Simulation summary

Task: estimate the r²SCAN result for 1T-Lu2CCl2 in P-3m1.
Answer: theoretical minimum direct energy gap 1.34 eV